crystal, symmetry, case, theory, remark, result, measured
Sc6SeO12, R-3, -, r2SCAN meta-GGA, -, magnetic moment 0.00 μB per atom, -
CaCu₂Sn (100) surface, "Fm3̄m, no. 225", -, r2SCAN meta-GGA, -, work function 3.07 eV, -
NdMo₆As₂S₆ (112̄0) surface, "R3̄, no. 148", -, RPBE, -, adsorption energy of H by RPBE -0.16 eV, -
Sr₃AgAsO₆, "R3̄c, no. 167", -, HSE06 hybrid DFT, -, magnetic moment 0.00 μB per atom, -
Ba₃Sr₃Lu₂Ir₂O₁₂, "R32, no. 155", -, r2SCAN meta-GGA, -, volume 15.2 Å³ per atom, -
MgAl₂SnSb₄, "I4̄, no. 82", -, r2SCAN+rVV10, -, shear modulus 24 GPa; Young's modulus 62 GPa, -
Ti₁₁Ta₉Ge₆C₁₆Sb₂, "R3̄m, no. 166", -, DFT (PBEsol), -, magnetic moment 0.00 μB per atom, -
MgS (0001) surface, "P6₃/mmc, no. 194", -, r2SCAN meta-GGA, -, ionization energy 6.04 eV, -
Ba₆In₂O₉, "I4/m, no. 87", -, r2SCAN meta-GGA, -, "density-of-states mass of the electrons 0.42 mₑ; density-of-states mass of the holes 4.24 mₑ; electrons' least distance to the next band, among the states near their edge 1.14 eV; electron mass in the lightest direction 0.41 mₑ; electron mass in the heaviest direction 0.44 mₑ; distance from the electrons' edge to the other spin's 0.00 eV", -
SrLaScZrO6, Pc, -, G₀W₀@r2SCAN (with r2SCAN's spin-orbit coupling added), -, theoretical least direct gap by G0W0 with spin-orbit coupling 6.53 eV; theoretical excess of the least direct gap over the band gap by G0W0 with spin-orbit coupling 0.00 eV, -
Mg16Hf15CoB64, P6/mmm, -, r2SCAN meta-GGA, the magnetic order is undecided, largest atomic moment 2.03 μB; magnetisation 0.03 T; size of the spin polarisation at Fermi level 4 %, -
KNa₂PO₄, "I4̄2m, no. 121", -, r2SCAN meta-GGA, -, density 2.70 g/cm³; energy above competing phases -3 meV/atom; cohesive energy 4.60 eV/atom, -
BaTeO₃, "P2₁/m, no. 11", -, r2SCAN meta-GGA, -, magnetic moment 0.00 μB per atom, -
Ca₈As₂S₅, "I4/mmm, no. 139", -, r2SCAN meta-GGA, -, density 2.68 g/cm³; energy above competing phases 128 meV/atom; cohesive energy 4.45 eV/atom; states at Fermi level 0.04 per eV per atom, -
TiRh₃Ga₂ (112̄0) surface, "P3̄m1, no. 164", sites: 2, the study of adsorption in the RPA (on RPBE's orbitals and structures), -, "energy of CO on one atom less that at its best other site, in the RPA -0.32 eV", -
quadruple perovskite LaCu₃Fe₄O₁₂, -, -, "r2SCAN+U, with faces that a learned potential relaxed and DFT didn't", -, "formation energy of a 5 nm particle, from slabs that a learned potential relaxed and DFT didn't -1.509 eV per atom", -
ThPd₅Cd₂, "P4/mmm, no. 123", -, r2SCAN meta-GGA, -, volume 17.7 Å³ per atom, -
α-PbO2-type SnO2, Pbcn, -, G₀W₀@r2SCAN (with r2SCAN's spin-orbit coupling added), -, theoretical least direct gap by G0W0 with spin-orbit coupling 3.70 eV; theoretical excess of the least direct gap over the band gap by G0W0 with spin-orbit coupling 0.00 eV, -
GeS, "P2₁/m, no. 11", -, r2SCAN+rVV10, -, bulk modulus 34 GPa, "GeS (alpha-SnS type, Pnma): bulk modulus 40.7 GPa"
Ca₃AgCdAs₂Te₂, "R3m, no. 160", -, r2SCAN meta-GGA, -, density 5.06 g/cm³; energy above competing phases 59 meV/atom; cohesive energy 3.43 eV/atom; states at Fermi level 0.30 per eV per atom, -
LaCo₂Al₃ (110) surface, "Cmcm, no. 63", -, r2SCAN meta-GGA, -, surface energy 1.52 J/m², -
eta2-CuAl (112̄) surface, "C2/m, no. 12", -, r2SCAN meta-GGA, -, work function 4.36 eV, -
NaTl4In5Se10, I4/mcm, -, r2SCAN+rVV10, -, density 6.67 g/cm³; energy above competing phases 14 meV/atom; cohesive energy 3.25 eV/atom, -
Ta₂C₃, "R3̄m, no. 166", -, r2SCAN meta-GGA, -, magnetic moment 0.00 μB per atom, -
ThAl₄C₄, "I4, no. 79", -, HSE06 hybrid DFT, -, theoretical band gap 0.46 eV, -
KNb2W13Bi2, P4/nmm, no spin, r2SCAN+rVV10, -, volume 20.3 Å³ per atom, -
VP₂O₇, "I2₁2₁2₁, no. 24", -, r2SCAN+U, -, shear modulus 40 GPa; Young's modulus 94 GPa, -
Bi4Si3O12, I-43d, -, r2SCAN+rVV10, -, density 6.87 g/cm³; energy above competing phases -18 meV/atom; cohesive energy 5.32 eV/atom, density 6.6 g/cm³ (eulytite)
LiSrLa₃ZnSb₂O₁₂ (11̄2) surface, "P1, no. 1", -, r2SCAN meta-GGA, -, surface energy 1.14 J/m², -
Sc₂W₅B₇ (117) surface, "Cmcm, no. 63", -, r2SCAN meta-GGA, -, work function 4.28 eV, -
HfAuGa₂, "P4/mmm, no. 123", -, r2SCAN meta-GGA, -, volume 17.1 Å³ per atom, -
ZnB₂O₄, "R3̄, no. 148", -, r2SCAN meta-GGA, -, formation energy -2.27 eV per atom, -